When the (001) face of Mn4As3 (#12) is calculated with r2SCAN, the surface energy is 0.84 J/m².
When the (331) surface of Ba2CoH6 (Fm-3m) is calculated with r2SCAN, the work function is 1.99 eV.
When sulvanite Cu3NbTe4 (#215) is calculated with HSE06, the computed band gap is 1.52 eV.
When Ba4OF6 (P42/nmc) is calculated with r2SCAN, the shear modulus is 21 GPa and the Young's modulus is 55 GPa.
We ran r2SCAN on MoCoSi (#62) and found that its shear modulus is 120 GPa and its Young's modulus is 310 GPa.
We ran r2SCAN on the (001) face of Li2NiGe2 (#127) (treated as non-magnetic) and found that its surface energy is 0.76 J/m².
When Ti5N2 (#15) is calculated with r2SCAN, the volume is 13.1 Å³ per atom.
When Rb2LiScF6 (#225) is calculated with r2SCAN, the density is 3.90 g/cm³, the energy above competing phases is -7 meV/atom and the cohesive energy is 4.84 eV/atom.